First-principles data

strontium cobalt vanadate (SrCo2V2O8) (I41cd) | r2SCAN+U | phonon free energy Fph(50 K) 68 meV atom⁻¹ | phonon free energy Fph(100 K) 67 meV atom⁻¹ | phonon free energy Fph(200 K) 57 meV atom⁻¹ | phonon free energy Fph(298 K) 39 meV atom⁻¹ | phonon free energy Fph(600 K) -50 meV atom⁻¹ | phonon free energy Fph(1000 K) -223 meV atom⁻¹
ordered Mg0.25Cd0.75S (P-43m) | r2SCAN+rVV10 | phonon free energy Fph(50 K) 35 meV atom⁻¹ | phonon free energy Fph(100 K) 30 meV atom⁻¹ | phonon free energy Fph(200 K) 11 meV atom⁻¹ | phonon free energy Fph(298 K) -19 meV atom⁻¹ | phonon free energy Fph(600 K) -153 meV atom⁻¹ | phonon free energy Fph(1000 K) -388 meV atom⁻¹
niobium pyrophosphate (NbP2O7) (P21) | r2SCAN | phonon free energy Fph(50 K) 96 meV atom⁻¹ | phonon free energy Fph(100 K) 94 meV atom⁻¹ | phonon free energy Fph(200 K) 87 meV atom⁻¹ | phonon free energy Fph(298 K) 73 meV atom⁻¹ | phonon free energy Fph(600 K) 2 meV atom⁻¹ | phonon free energy Fph(1000 K) -144 meV atom⁻¹
La4N2S3 (C2/c) | r2SCAN | phonon free energy Fph(50 K) 38 meV atom⁻¹ | phonon free energy Fph(100 K) 35 meV atom⁻¹ | phonon free energy Fph(200 K) 18 meV atom⁻¹ | phonon free energy Fph(298 K) -10 meV atom⁻¹ | phonon free energy Fph(600 K) -135 meV atom⁻¹ | phonon free energy Fph(1000 K) -359 meV atom⁻¹
Ba2PdZrO6 (Fm-3m) | r2SCAN | phonon free energy Fph(50 K) 57 meV atom⁻¹ | phonon free energy Fph(100 K) 55 meV atom⁻¹ | phonon free energy Fph(200 K) 44 meV atom⁻¹ | phonon free energy Fph(298 K) 25 meV atom⁻¹ | phonon free energy Fph(600 K) -72 meV atom⁻¹ | phonon free energy Fph(1000 K) -257 meV atom⁻¹
Ba3Se4I2 (C2/c) | r2SCAN+rVV10 | phonon free energy Fph(50 K) 16 meV atom⁻¹ | phonon free energy Fph(100 K) 8 meV atom⁻¹ | phonon free energy Fph(200 K) -24 meV atom⁻¹ | phonon free energy Fph(298 K) -68 meV atom⁻¹ | phonon free energy Fph(600 K) -248 meV atom⁻¹ | phonon free energy Fph(1000 K) -545 meV atom⁻¹
LiLa2NbO6 (P21/c) | r2SCAN | phonon free energy Fph(50 K) 58 meV atom⁻¹ | phonon free energy Fph(100 K) 56 meV atom⁻¹ | phonon free energy Fph(200 K) 45 meV atom⁻¹ | phonon free energy Fph(298 K) 26 meV atom⁻¹ | phonon free energy Fph(600 K) -71 meV atom⁻¹ | phonon free energy Fph(1000 K) -255 meV atom⁻¹
CsNaTe (P4/nmm) | r2SCAN+rVV10 | phonon free energy Fph(50 K) 15 meV atom⁻¹ | phonon free energy Fph(100 K) 5 meV atom⁻¹ | phonon free energy Fph(200 K) -28 meV atom⁻¹ | phonon free energy Fph(298 K) -74 meV atom⁻¹ | phonon free energy Fph(600 K) -259 meV atom⁻¹ | phonon free energy Fph(1000 K) -564 meV atom⁻¹
LaYO3 (P21/m) | r2SCAN | phonon free energy Fph(50 K) 54 meV atom⁻¹ | phonon free energy Fph(100 K) 52 meV atom⁻¹ | phonon free energy Fph(200 K) 41 meV atom⁻¹ | phonon free energy Fph(298 K) 21 meV atom⁻¹ | phonon free energy Fph(600 K) -78 meV atom⁻¹ | phonon free energy Fph(1000 K) -267 meV atom⁻¹
MnGeTeO6 (P-31c) | r2SCAN+U | phonon free energy Fph(50 K) 75 meV atom⁻¹ | phonon free energy Fph(100 K) 74 meV atom⁻¹ | phonon free energy Fph(200 K) 67 meV atom⁻¹ | phonon free energy Fph(298 K) 53 meV atom⁻¹ | phonon free energy Fph(600 K) -23 meV atom⁻¹ | phonon free energy Fph(1000 K) -179 meV atom⁻¹
Bi4V2O11 (P-1) | r2SCAN | phonon free energy Fph(50 K) 58 meV atom⁻¹ | phonon free energy Fph(100 K) 54 meV atom⁻¹ | phonon free energy Fph(200 K) 40 meV atom⁻¹ | phonon free energy Fph(298 K) 17 meV atom⁻¹ | phonon free energy Fph(600 K) -91 meV atom⁻¹ | phonon free energy Fph(1000 K) -291 meV atom⁻¹
CaGeIrO6 (P-31c) | r2SCAN | phonon free energy Fph(50 K) 72 meV atom⁻¹ | phonon free energy Fph(100 K) 71 meV atom⁻¹ | phonon free energy Fph(200 K) 63 meV atom⁻¹ | phonon free energy Fph(298 K) 48 meV atom⁻¹ | phonon free energy Fph(600 K) -32 meV atom⁻¹ | phonon free energy Fph(1000 K) -193 meV atom⁻¹